Simulation summary

## titanium-doped Hf₀.₇₅Zr₀.₂₅O₂ in the polar Pca2_1 phase, Ti on 6.25% of cation sites, zero pressure, single Hf₂₃Zr₇Ti₂O₆₄ SQS realization, lowest switching path found with all atoms free to move independently, 32 f.u.
PBEsol results
remark: not checked against measurements
ferroelectric switching energy barrier: 55.5 meV per formula unit

## H-covered InN(0001) surface, reaction Al(CH3)3(g) + H* → Al(CH3)2* + CH4(g) (exchange with a surface group; the molecule's C atom bonds to the surface group's H atom, and the rest of the molecule stays on the surface) at a surface In atom, H adatoms at 0.75 per surface atom, 1.30 nm² cell
HSE06-D3(BJ)//r2SCAN+rVV10 results
remark: not checked against measurements; a carrier lies partly on the slab's underside; a structure isn't fully relaxed; its electronic state is in doubt; other bonds change too; the product isn't quite the equation's
reaction energy ΔE, separated reactants → separated products: -1.49 eV
desorption energy E_des (gaseous product): 0.31 eV

## GaN(10-10) with one OH on each top Ga and one H on each top N, after 6.1 OH per nm² are replaced by Cl, reaction OH(surface) + 1/2 Cl2(g) → Cl(surface) + 1/2 O2(g) + 1/2 H2(g), cell area 0.99 nm²
RPBE//r2SCAN+rVV10 results
remark: not checked against measurements
mean reaction energy between zero coverage and this coverage: 1.13 eV

## a free-standing (010) film of 7 cation layers cut from β (C2/m) Ga2O3, indexed on a 12.2 × 3.0 × 5.8 Å cell, bare
r2SCAN+rVV10 results
remark: not checked against measurements
mean interplanar spacing of cation planes 1 and 2 over both film surfaces, indexed from each surface inwards: 1.734 Å
mean interplanar spacing of cation planes 2 and 3 over both film surfaces, indexed from each surface inwards: 1.485 Å
mean interplanar spacing of cation planes 3 and 4 over both film surfaces, indexed from each surface inwards: 1.537 Å

## gaseous SiCpMe, name: (cyclopentadienyl)(methyl)silicon
binary-encounter-Bethe (BEB) theory on G0W0 levels//ωB97X-D3(BJ) results
remark: this method missed its lab check
maximum of the total ionization cross section σ_ion(E) for electron collisions: 19.6 Å²

## the aqueous equilibrium [Ta(H2PO4)2(OH)3(H2O)] ⇌ [Ta(HPO4)(H2PO4)(OH)3]⁻ + H2O + H⁺, ligand, in any protonation state: phosphate
LC-ωPBE-D3(BJ)/SMD//B3LYP-D4 with no outer waters and a literature proton hydration energy results
remark: the same calculation in ωB97M-V/SMD missed its lab check; the method's mean absolute error on like measurements is 4.1 log units
acid dissociation exponent at 25 °C: 2.1

## N(CH₃)₂ elimination from Mo((CH₃)₃CN)2(N(CH₃)₂)2* to Mo((CH₃)₃CN)2(N(CH₃)₂)* + N(CH₃)₂* on Mo(321) with a NH precoverage of 9.0 per nm², A = 1.67 nm²
harmonic transition-state theory on optB88-vdW//rev-vdW-DF2 results
remark: the same calculation in rev-vdW-DF2 missed its lab check on clean surfaces' barriers; the layer rearranges into a higher form than its reference, and a lower one may exist; it may split as it lands; the search may have missed a lower arrangement of the layer; may be too fast, as any rise to the separated fragments isn't counted
log10 kf(200 °C) in s⁻¹: 9.7
log10 kf(300 °C) in s⁻¹: 10.3
log10 kf(400 °C) in s⁻¹: 10.7

## cubic Au (Fm-3m), carbon interstitial (Cᵢ), P_CH₄ = P_H₂ = 1 bar, solid solution only, compounds not considered
r2SCAN+rVV10 on rescaled r2SCAN geometries results
remark: the same calculation in r2SCAN missed its lab check on heats of solution
log10 of the carbon solubility (atoms per host atom) at 100 °C: -63.8
log10 of the carbon solubility (atoms per host atom) at 400 °C: -32.9
log10 of the carbon solubility (atoms per host atom) at 800 °C: -18.3

## O vacancy with added 2 H near the interface of SiO2 on the polar faces of 4H-SiC, 0.7 Å into a-SiO₂ from interface 2 (a-SiO₂ on C-face (000-1) 4H-SiC)
HISS results
remark: one site in one model; one charge is only metastable; the passivant doesn't stay bonded at the defect; its depth differs with its charge; the same calculation in HSE06 missed its lab check
+2/0 CTL referenced to the 4H-SiC VBM: -0.46 eV
+1/0 CTL referenced to the 4H-SiC VBM: -2.81 eV

## ScAl7N8 (Cm), Nb on Al's site, an ordered alloy, on the 2a site with 4 N neighbours at a mean 1.91 Å
r2SCAN results
Bader charge on Nb for defect charge state q = +2: 2.41 e
Bader charge on Nb for defect charge state q = +1: 2.08 e
Bader charge on Nb for defect charge state q = 0: 1.74 e
Bader charge on Nb for defect charge state q = -1: 1.41 e
Bader charge on Nb for defect charge state q = -2: 1.03 e

## Ir(111) with 0.25 ML of O in fcc hollows, (2×2), band of the wag of CH2 bonded to C and Ir (one mode per cell) at the reacting site after the step Ru(EtCp)2 → C14H17Ru* + H* (Ru(EtCp)2 dissociates at a C-H bond of an ethyl's CH3), simulation cell of 1.0 nm²
rev-vdW-DF2 results
remark: not checked against measurements; the product may have lower forms
infrared intensity per cell for polarization perpendicular to the surface: 0.0 km/mol

## reaction Ni(acac)2* + H* → Ni(acac)* + Hacac* on Ni/Si-terminated NiSi(010) (axes b < a < c), Hacac: acetylacetone (enol), acac: acetylacetonate
r2SCAN+rVV10//rev-vdW-DF2 results
remark: this method puts whole depositions too far uphill
reaction energy with each species adsorbed separately: -0.65 eV